r²SCAN molecular dynamics gives the recoil ejection of MoCl from the surface of initially clean Mo(100) with 1.3 Cl atoms added per nm² (recoil of 8.232 eV along the outward normal given to the entire MoCl group with the ligands it shares with neighbours, 9 Mo–Mo and 1 Cl–Mo surface bonds, Mo 2.11 Å beneath the top atom, cell area 0.79 nm², 0 K, one trajectory) a rise of the MoCl (at 15.9 fs) of 0.53 Å, a rise of the MoCl (at 33.59 fs) of 1.06 Å, a rise of the MoCl (at 53.54 fs) of 1.56 Å, a rise of the MoCl (at 76.5 fs) of 2.07 Å, a rise of the MoCl (at 101.5 fs) of 2.53 Å and a rise of the MoCl (at 131 fs) of 3.00 Å.